Simulation summary

## clean TiN (100) facet, reaction MoO2Cl2 → MoO2Cl2* (between the inhibitors) at a full inhibitor layer of butylsilane (bound by SiH3(nBu) → SiC4H11* + ½ H2; 5.6 per nm²), 1.78 nm² supercell, gas pressure 10 Pa
transition-state theory on r2SCAN+rVV10 results
remark: not checked against measurements; from a constrained structure, not a true saddle; the reference layer relaxed to a lower form; the top may be a constrained point on the way into the layer; with estimated vibrations
k$_B$ T² d ln k/dT for the reaction from the adsorbed state at 400 °C: 3.02 eV
log₁₀ of the Arrhenius prefactor for the surface reaction starting from the adsorbed state, in s⁻¹, at 400 °C: 12.2
common logarithm of the forward reaction rate coefficient (per second, from the adsorbed state) at 400 °C: -10.5
log10 of the reverse rate constant in s⁻¹ at 400 °C: -37.3
log10 of the reaction probability at 400 °C: -25.7